Formula	Method	Eckart κ(T) for the highest transition state at T = 100 °C	Eckart κ(T) for the highest transition state at T = 200 °C	Eckart κ(T) for the highest transition state at T = 300 °C	Eckart κ(T) for the highest transition state at T = 400 °C
gas-phase silylation reaction SnCl2 + Si2H6 → Sn(SiH3)Cl + SiH3Cl	ωB97M-V//ωB97X-D3(BJ)	1	1	1	1